Simulation summary

mBEEF predicts that Co3NiMn4 [Im-3m] has a net magnetic moment μ of 2.2 μB/atom.

AM05 gives YRuO3 [Pnma] (+2.4% biaxial strain in the (010) plane) a net magnetic moment μ of 0.2 μB/atom.

rMS-RPBEl predicts that Heusler MnPd2In (at 10 GPa) has a net magnetic moment μ of 1.1 μB/atom.

DFT-LDA predicts that LaCo3Cu2 [P6/mmm] has a net magnetic moment μ of 0.6 μB/atom.

HSE06 hybrid DFT gives MnSnF6 (manganese tin fluoride) [Fm-3m, cubic] (remark: not the ground state) a net magnetic moment μ of 0.6 μB/atom.

LDA (VWN) gives the Ti-Co-Cu-Rh compound Ti6CoCuRh4 [I4/mmm, tetragonal] (remark: doubtful) a net magnetic moment μ of 0.0 μB/atom.

HSE06 hybrid DFT gives the Ca-Fe-Al compound CaFe2Al3 [P4/mmm, tetragonal] (on the lattice of CaRu2Al3) a net magnetic moment μ of 0.9 μB/atom.

GAM gives TiVMo2O6 (titanium vanadium molybdenum oxide) [R3, rhombohedral] a net magnetic moment μ of 0.4 μB/atom.

WC+U predicts that NiSnF6 (nickel tin fluoride) [R-3, rhombohedral] (at 5 GPa) has a net magnetic moment μ of 0.2 μB/atom.

GGA-PBEsol gives MnHgS2 (manganese mercury sulfide) [P3m1, trigonal] (on the lattice of CdHgS2) a net magnetic moment μ of 1.2 μB/atom.

DFT-LDA gives the Ni-Ag compound NiAg [R-3m, rhombohedral] (remark: doubtful) a net magnetic moment μ of 0.3 μB/atom.

HSE06 hybrid DFT gives the Ba-Ir-Co compound BaIr2Co [R3m, rhombohedral] a net magnetic moment μ of 0.6 μB/atom.